Calculations on a free-standing 1.2 nm thick (110) film of CoAl [Pm-3m] (6 atomic layers, with 8.9 O atoms/nm² adsorbed in an ordered layer on the top face) with GGA-PBEsol yield a DOS at E$_F$ per conductor atom of 0.548 states/(eV atom). Calculations on randomly placed interstitial O atoms in NbSi2 [P6222] (5.8 per 100 lattice sites) with r²SCAN on PBEsol geometries yield a density of states at the Fermi level of 0.29 states/(eV atom). Calculations on an unsupported nanowire of diameter 0.87 nm with its axis along [110], made of cobalt disilicide [Fm$\bar{3}$m] (Co$_6$Si$_{12}$ per period, 18 atoms in total) with PBEsol on rescaled r²SCAN geometries yield a density of states at the Fermi level of 0.383 states/(eV atom). Calculations on randomly placed interstitial C atoms in Ta [Im-3m] (6.0 per 100 lattice sites) with r²SCAN on PBEsol geometries yield a density of states at the Fermi level of 1.0 states/(eV atom). With LDA on PBEsol geometries, we obtain for H atoms randomly occupying interstitial sites in aluminum [Fm$\bar{3}$m] (5.8 defects per 100 lattice sites) a density of states at the Fermi level of 0.39 states/(eV atom). With GGA-PBEsol, we obtain for silicon atoms randomly occupying zirconium lattice sites in zirconium disilicide [Cmcm] (concentration 9% on the zirconium sublattice, 2.9 per 100 sites overall) (remark: many defects may have changed form on relaxing) a density of states at the Fermi level of 0.19 states/(eV atom). With r²SCAN, we obtain for a free-standing 1.91 nm thick (111) film of Au [Fm-3m] (8 atomic layers) a density of states at the Fermi level of 0.276 states/(eV atom). With GGA-PBEsol, we obtain for titanium atoms randomly occupying silicon lattice sites in titanium disilicide [Fddd] (concentration 4% on the silicon sublattice, 2.9 per 100 sites overall) a density of states at the Fermi level of 0.46 states/(eV atom). With PBEsol on rescaled r²SCAN geometries, we obtain for a substrate-free layer, 3.13 nm thick, parallel to the (001) plane of molybdenum disilicide [I4/mmm] (24-atomic-layer slab, Si-terminated on both sides, unrelaxed spacing of 1.29 Å to the subsurface Mo layer) a density of states at the Fermi level of 0.173 states/(eV atom). Calculations on an unsupported nanowire of diameter 0.98 nm with its axis along [2$\bar{1}$$\bar{1}$0], made of cobalt [P6$_3$/mmc] (18 atoms per unit cell) with GGA-PBEsol (remark: a lower magnetic state may have been missed) yield a density of states at the Fermi level of 0.939 states/(eV atom). Calculations on a free-standing 0.62 nm thick (110) film of RuSi [Pm-3m] (3 atomic layers) with PBEsol + non-self-consistent spin-orbit coupling on rescaled r²SCAN geometries yield a density of states at the Fermi level of 0.503 states/(eV atom). Calculations on a random distribution of nitrogen vacancies in ditantalum nitride [P$\bar{3}$m1] (concentration 18% on the nitrogen sublattice, 6.1 per 100 sites overall) with r²SCAN on PBEsol geometries (remark: a cell changed shape, which a film might not allow) yield a density of states at the Fermi level of 0.45 states/(eV atom).